Calculated properties

With harmonic transition-state theory on RPBE//rev-vdW-DF2, we obtain for the reaction N2H4* → 2 NH2* on Ru(10-15) precovered with 1.2 chd per nm² (1.69 nm² cell, chd: 1,3-cyclohexadiene) (remark: any barrier to entering the layer is left out) a log10(reaction probability per collision from the gas) at 300 °C, site blocking by the layer ignored of 0.0. Calculations on the gas-phase dissociation BMe2(dmp) → BMe(dmp) + CH3 (dmp: 3-dimethylaminopropyl) with CCSD(T)//ωB97X-D3(BJ) (remark: not checked against measurements) yield a bond strength (BDE, 0 K) of 4.05 eV. With r2SCAN+rVV10 on rev-vdW-DF2 geometries, we obtain for an ordered monolayer of the sulfonic acid C6H6O3S (R-SO3H → RSO3* + H*, R = phenyl, H* on a surface anion) on bare m-ZrO2(001) surface (remark: not checked against measurements; the surface may rebuild to a lower form; a small difference, which magnifies errors; at one density or more, includes a rearrangement of the surface) a reaction energy ΔE_r per molecule inserted into the monolayer (from 2.48 to 3.73 molecules/nm², negative if downhill) of -2.6 eV. With ωB97M-V/C-PCM//B3LYP-D4, we obtain for the rupture of the Hf–O linkage of Hf(OSiH3)2(OH)–OSiH3 (a molecular model of hafnium silicate) on reaction with HF in water (extra explicit waters: 3, etchant: 1 M, path: new group binds to the metal first) (remark: this method missed its lab check; the change with temperature is unreliable; the metal has fewer neighbors than in many solids, so may react far more easily than its film; the metal may hold too few waters; ωB97M-V's barriers on metals are below measured ones; forms with a further bridge, which can be much lower, were left out) a common logarithm of the transition-state theory (TST) rate per bond per second in 1 molar etchant at 80 °C of 3.5. Calculations on the reaction Ir(CH2CH)(C2H4)(acac)* → Ir(C2H4)(acac)* + CH2CH* on Ir(100) (acac: acetylacetonate) with r2SCAN+rVV10//rev-vdW-DF2 (remark: this method puts whole depositions too far uphill) yield a reaction energy with each species adsorbed separately of -0.49 eV. Calculations on a Zn atom (bonded to 5 O; 3.31 Å from the defect) at an O vacancy (charge +2; the missing O was bonded to 1 In, 1 Ga and 1 Zn; nearest metals Ga at 1.8 Å, Zn at 2.1 Å, In at 2.4 Å, Zn at 3.3 Å and In at 3.4 Å) in amorphous In-Ga-Zn oxide (In:Ga:Zn = 5:1:3) with LAK on r2SCAN geometries (remark: such values missed their lab check; a learned potential made the glass; the sign means little, as η is near 1) yield a ⁶⁷Zn C_Q of -23.3 MHz. Calculations on the reaction O-H* + O-Pd(acac)* → (O)2Pd* + Hacac (later ligand exchange; following O-H* + Pd(acac)2 → O-Pd(acac)* + Hacac; the grafted Pd is bonded to one O and one OH of the surface) on amorphous SiO2 with 4.1 OH per nm² (1.45 nm² cell) with rev-vdW-DF2//r2SCAN+rVV10 (remark: r2SCAN+rVV10 missed its lab check on barriers; may be largely strain; one patch of a glass that a learned potential made) yield an E_a from the initial state of the path of 0.98 eV and a reverse barrier height measured from the adsorbed product state of 0.11 eV. With DFT (r2SCAN), we obtain for an In atom (bonded to 5 O; 3.48 Å from the defect) at an O vacancy (charge 0; the missing O was bonded to 1 In and 2 Ga; nearest metals In at 1.5 Å, Ga at 1.6 Å, Ga at 2.4 Å, Zn at 2.7 Å and In at 3.4 Å) in a-In–Ga–Zn–O with cation ratio In:Ga:Zn = 3:1:1 (remark: not checked against measurements; a learned potential made the glass; with the core hole its sign may differ) an initial-state indium 1s core-electron binding energy minus its mean value in the film without defects of 0.41 eV and an In 1s BE shift (initial state only, same atom, defective minus pristine) of -0.04 eV. Calculations on a short-circuited Mo(110)/Hf0.5Zr0.5O2(001)/Mo(110) capacitor with a polar Pca2_1 film (abrupt-interface single-domain slab with 8 cation planes, ordered cation arrangement, film lattice imposed in plane on bcc Mo, zero of polarization at cubic fluorite, 1/2 O inserted at the top interface per topmost cation, P toward the bottom electrode) with LDA on r2SCAN+rVV10 geometries (remark: not checked against measurements) yield an out-of-plane electric field E_z inside the film (negative if antiparallel to P) of 0.7 MV/cm. Calculations on Mg on B's site next to interstitial H in BN in F-43m (charge -1, spin 1/2, about C3v symmetry, nucleus: N with 3 B at 1.50 to 1.51 Å and 1 Mg at 1.85 Å, 2.0 Å from the atom with the most spin, mean of 3 alike) with hybrid DFT (HSE06) (remark: this charge is never the stable one) yield an isotropic hyperfine parameter A_iso of ¹⁴N of 15.0 MHz, an axial part b of the ¹⁴N hyperfine interaction (A∥ = a_iso + 2b) of 3.00 MHz, a ¹⁴N nuclear quadrupole coupling constant of -3.35 MHz, an asymmetry parameter η of 0.04, a ∫(ρ↑ − ρ↓) dV over the atom's Voronoi cell of 0.048 electrons and a N_s↑ − N_s↓ in the atom's PAW sphere of 0.005 electrons. Calculations on the recoil ejection of AlO from the surface of clean Al(110) + 1.1 O/nm² (kick along the outward normal to the group AlO as a whole with ligands that it shared with its neighbours, which has 6 Al-Al and 2 O-Al bonds to the surface and whose Al lies 0.43 Å below the highest atom, 0.90 nm² cell at 0 K) with PBEsol on r2SCAN geometries (remark: the same calculation in r2SCAN missed its lab check on differences between elements' cohesive energies) yield an energy cost of removing a neutral AlO group with both fragment and surface held rigid of 5.93 eV. With PBEsol on HSE06 geometries, we obtain for a Si dangling bond (backed by two Si and one Ge) (charge 0; spin moment 1 μB; 0.6 Å into the Si0.5Ge0.5 from the Si0.5Ge0.5/SiO2 interface at the channel's upper face; nearest its centre are Si at 0.0 Å, Si at 2.4 Å and Ge at 2.4 Å) in a stack of HfO2/SiO2 gate stack on Si0.5Ge0.5(001) biaxially strained to Si (remark: atoms' shifts narrowly missed their lab check; one small model of the interface; the alloy is an ordered stand-in) a defect-induced initial-state Ge 2p binding-energy shift averaged over 2 atoms 3.8 Å from the defect center of -0.01 eV, a defect-induced Si 2p BE shift in the initial-state approximation (one atom, 3.8 Å from the defect center) of 0.01 eV, a defect-induced O 1s BE shift in the initial-state approximation (one atom, 4.0 Å from the defect center) of 0.00 eV, a defect-induced Si 2p BE shift in the initial-state approximation (one atom, 4.1 Å from the defect center) of -0.01 eV, a defect-induced initial-state Si 2p binding-energy shift averaged over 2 atoms 4.2 Å from the defect center of -0.01 eV and a defect-induced O 1s BE shift in the initial-state approximation (one atom, 4.2 Å from the defect center) of -0.01 eV. Calculations on defect complex V_O + 2 Cl near the heterointerface of an amorphous SiO2 film on amorphous InGaZnO4 (within non-crystalline InGaZnO4, 1.3 Å from interface no. 1) with TASK (remark: one site in one model; the glass itself may hold the carrier; includes a wider rearrangement of the stack; its depth differs with its charge; the same calculation in HSE06 missed its lab check) yield a thermodynamic charge-state transition energy (+2/0) measured from the valence band top of amorphous InGaZnO4 of 0.69 eV. With PBEsol ΔSCF on r2SCAN+rVV10 geometries, we obtain for a C atom (in a molecule with no bond to the surface; bonded to H and 2 C; one of 3 alike) of intact adsorbed Ir(acac)3 on α-Al2O3 (0001) (hydroxylated, bridging OH: 15.3 nm⁻²) (areal coverage of 0.73 per square nanometer) (remark: not checked against measurements) a core-level C 1s binding-energy shift (relative to C bonded to H and 2 C in gaseous Ir(acac)3) of -0.53 eV. Calculations on the reaction N-H* + Ge(NMe2)4 → N-Ge(NMe2)3* + HNMe2 (first ligand exchange) on β-Si3N4(0001) with 6.0 NH2 and 6.0 NH per nm² (1.50 nm² cell) with r2SCAN+rVV10 (remark: not checked against measurements) yield a reactant adsorption energy (negative if bound) of -0.76 eV, a ΔE from infinitely separated reactants to infinitely separated products of -0.31 eV, a reaction energy at the best site found, after byproduct desorption and relative to the separated reactants of -0.44 eV, a reaction energy ΔE_r before product desorption, referenced to the separated reactants of -0.78 eV and a desorption energy of the gaseous byproduct of 0.48 eV. With DFT (r2SCAN), we obtain for an In atom (bonded to 7 O; to 6 O without the defect; 2.66 Å from the defect) at interstitial H (charge +1; as a hydroxyl; nearest metals In at 2.4 Å, In at 2.7 Å, In at 2.7 Å, In at 2.8 Å and In at 2.8 Å) in In2O3 in the amorphous phase (remark: not checked against measurements; a learned potential made the glass; without the cell's charged background, about 0.2 eV higher per unit of positive charge; with the core hole its sign may differ) an initial-state indium 1s core-electron binding energy minus its mean value in the film without defects of 0.24 eV and an In 1s BE shift (initial state only, same atom, defective minus pristine) of 0.12 eV. With rev-vdW-DF2, we obtain for a 1T-HfS2-monolayer-supported Sb2 cluster (unreacted with the surface) (remark: the same calculation in r2SCAN+rVV10 missed its lab check) an energy change on going from the flat-lying to the heaped or upright form of 0.10 eV. With r2SCAN+rVV10, we obtain for polar o-HfO2 with 6.25% of the cations replaced by La and 1.56% of the O sites left vacant as compensation ((111) film, ε_xx = ε_yy = -2%, single SQS cell (Hf30La2O63), lowest unconstrained switching pathway found, 32 f.u. switched) a V_TS per cation of 32.77 Å3 and a calculated band gap (at the transition state) of 4.17 eV. Calculations on the aqueous Si-Si bond oxidation reaction Si(SiH3)(OH)2-SiH3 + H2O2 (cluster model of silicon) (1 M etchant, +2 explicit H2O, multi-step oxidation) with DLPNO-CCSD(T)/CBS//B3LYP-D4 plus ωB97M-V/SMD solvation (remark: this method missed its lab check; the change with temperature is unreliable) yield a common logarithm of the transition-state theory (TST) rate per bond per second in 1 molar etchant at 80 °C of -2.1. Calculations on a Cl atom (bonded to Hf; one of 4 alike) of intact adsorbed HfCl4 on amorphous Si2N2O with 1.7 NH2, 3.4 OH and 3.4 NH per nm² (coverage 0.85 per nm²) with r2SCAN ΔSCF on r2SCAN+rVV10 geometries (remark: not checked against measurements; one small patch, and a learned potential made the glass; the surface is metastable, as it has a lower form) yield a Cl 2p3/2 BE shift (reference: Cl attached to Hf in HfCl4 vapor) of -2.50 eV, an initial-state component of the Cl 2p3/2 binding energy shift with respect to Cl bound to Hf in gaseous HfCl4 of -1.62 eV and a final-state component ΔE_final of the Cl 2p3/2 shift from Cl bonded to Hf in HfCl4 gas of -0.88 eV. With HSE06 on r2SCAN+rVV10 geometries, we obtain for (Sr, Zr) co-doped layered hexagonal AlN with 4.17% Sr and 4.17% Zr on the cation sites, layers held flat (zero external stress, random alloy modelled by one Al44Sr2Zr2N48 SQS) (remark: this method missed its lab check) a calculated band gap (counting any defect levels) of 3.48 eV. With HSE06 on r2SCAN geometries, we obtain for a Zn atom (bonded to 4 O at 1.96 to 2.05 Å) in a-InZnO (In:Zn = 1:1) (quenched structure 6, no defects) (remark: such values missed their lab check; a learned potential made the glass) a ⁶⁷Zn C_Q of 15.1 MHz. Calculations on a single absorbed water molecule (intact H₂O or 2 OH) in bulk amorphous Ga-Zn oxide, Ga:Zn = 1:1 (at a site beside a void where it rests at charge 0 as two hydroxyls, with O bonded to Ga at 1.92 Å, Zn at 2.12 Å, and O bonded to Zn at 2.07 Å, Zn at 2.13 Å, Zn at 2.20 Å) with DFT (r2SCAN) (remark: a learned potential made the glass; not checked against measurements, and a related check on crystals missed; one site in one model; includes a lasting rearrangement of the glass) yield a total energy of the two-hydroxyl configuration minus that of the molecular configuration of -0.71 eV. Calculations on the etch step *Ga + *NH2 + HF(g) + HF(g) → *Ga-F + HF(g) + NH3(g) (HF turning NH2 into NH3, with a second HF as the proton's relay) on GaN(10-10) passivated with a single NH2 on every outermost Ga and a single H on every outermost N (supercell cross-section 0.99 nm²) with rev-vdW-DF2//r2SCAN+rVV10 (remark: not checked against measurements; a higher saddle may lie on the way; the saddle covers only a later part of the step; the saddle covers only part of the step) yield an energy barrier measured from the path's initial state of 0.98 eV, a TS energy relative to isolated reactants of -1.14 eV, an activation energy of the reverse reaction starting from the adsorbed products of 0.58 eV and an overall reaction barrier, taken as the greatest climb from any state to a later one on the energy profile including desorption of 1.23 eV. Calculations on C on N's site next to Zr on Al's site in wurtzite AlN in P63mc (charge -1, spin 1/2, about Cs symmetry, nucleus: Al with 4 N at 1.86 to 1.91 Å, 3.01 Å from the atom with the most spin) with DD-PBE0 on HSE06 geometries yield an aluminum-27 nuclear quadrupole coupling eQV_zz/h of -2.15 MHz and a ∫(ρ↑ − ρ↓) dV over the atom's Voronoi cell of 0.018 electrons. With B2GP-PLYP-D3(BJ)//ωB97X-D3(BJ), we obtain for the gas-phase dissociative electron attachment e⁻ + Te(tBu)Cl → Te(tBu) + Cl⁻ (remark: not checked against measurements) a thermochemical reaction threshold ΔE(0 K) of -0.83 eV. With hybrid DFT (HSE06), we obtain for a silicon substitutional on hafnium adjacent to a strontium substitutional on hafnium in monoclinic hafnium(IV) oxide in P21/c, monoclinic (charge -1, spin 1/2, about C1 symmetry, nucleus: Hf with 7 O at 2.05 to 2.23 Å, 2.16 Å from the atom with the most spin) (remark: this charge is never the stable one; the isotropic part lacks core polarization) an A_iso(¹⁷⁷Hf) of -9.69 MHz and a ¹⁷⁷Hf anisotropic hyperfine parameter b (A∥ = a + 2b) of -0.49 MHz. Calculations on an O atom (bonded to 3 Ga; 3.85 Å from the defect) at interstitial H (charge -1; as a hydroxyl; nearest metals Ga at 2.4 Å, Zn at 2.6 Å, Zn at 2.7 Å, Zn at 2.8 Å and Zn at 2.8 Å) in a-GaZnO (Ga:Zn = 1:5) with HSE06 on r2SCAN geometries (remark: such values missed their lab check; a learned potential made the glass; metals trap two of the electrons, and in HSE06 such forms are almost never as stable as charge +1; includes a lasting rearrangement of the glass) yield a ¹⁷O quadrupole coupling constant (C_Q) of 6.25 MHz. With optB88-vdW//rev-vdW-DF2, we obtain for Si3H8(ads) → SiH3SiHSiH3(ads) + H(ads) on Si-terminated Mo3Si(110), CO-precovered at 3.0 nm⁻² (cell cross-section 1.35 nm^2) (remark: the same calculation in rev-vdW-DF2 missed its lab check on clean surfaces' barriers) an apparent activation barrier, referenced to the gas-phase reactant of -1.44 eV and a TS energy shift, covered minus clean surface, gas-referenced of 0.02 eV. Calculations on substitutional Cl on the O site in amorphous Ga-Zn-O (Ga:Zn = 1:2) (at an O site with original bond lengths of 1.86 and 1.88 Å (Ga–O) and 1.96 Å (Zn–O)) with DD-PBE0 (remark: a learned potential made the glass; not checked against measurements; one site in one model; includes a lasting rearrangement of the glass) yield a trap depth E_c − E_t (−/+) of 0.11 eV. Calculations on the reaction H2O* → OH* + H* on Rh(211) precovered with 1.7 hfac per nm² (1.78 nm² cell, hfac: hexafluoroacetylacetonate) with harmonic transition-state theory on RPBE//rev-vdW-DF2 (remark: the layer has a lower arrangement that the search missed; counts from the reactant's rearranged layer; the search may have missed a lower arrangement of the layer) yield a log10 of the reverse rate constant in s⁻¹ at 300 °C, per site at unit coverages of 2.9. With HSE06-D3(BJ)//r2SCAN+rVV10, we obtain for the etch step (*Ge)3GeCl + F(g) → (*Ge)2GeClF + *Ge• (F• breaking the Ge-Ge back bond) on Ge(111) surface with each topmost Ge atom bonded to one Cl atom (supercell cross-section 1.25 nm²) (remark: not checked against measurements; its electronic state is in doubt) a product energy minus the sum of the isolated reactant energies of -1.97 eV.